At the r2SCAN level, a defect pair of a Ca atom occupying an Y lattice site and H in an interstitial position in cubic yttria (Ia$\bar{3}$, no. 206) (defect charge 0, at the Y position coordinated by 6 oxygen atoms at 2.28 Å) (remark: such values missed their lab check, which had only other elements) shows an initial-state Y 3d binding-energy shift from the perfect crystal (one atom 4.2 Å from the defect's centre) of 0.00 eV.